Computed values

Compound & Symmetry & Functional & Remark & Net magnetic moment [μB/atom] & expt. \\
\hline
Sc2PbS & R3m & r2SCAN meta-GGA & - & 0.00 & - \\
Sr$_{2}$Mn$_{2}$Sb$_{2}$O & P6$_{3}$/mmc, No. 194 & r²SCAN+rVV10 & - & 0.00 & - \\
Ho$_{3}$OsO$_{7}$ & C222$_{1}$, No. 20 & r2SCAN meta-GGA & 4f moments left out & 0.00 & - \\
ordered GaSe$_{0.75}$S$_{0.25}$ & P2$_{1}$/m, No. 11 & r²SCAN+rVV10 & - & 0.00 & - \\
YFeAl & P-62m & r2SCAN meta-GGA & - & 0.10 & YFeAl (MgZn2 type, P63/mmc): saturation moment per atom = 0.033 μB \\
LaAu$_{2}$Zn$_{3}$ & P6/mmm, No. 191 & r2SCAN meta-GGA & - & 0.00 & - \\
LiMg$_{2}$Ga & Fm$\bar{3}$m, No. 225 & r2SCAN meta-GGA & - & 0.00 & - \\
PrNdSb$_{4}$ & C2/m, No. 12 & DFT-LDA & 4f moments left out & 0.00 & - \\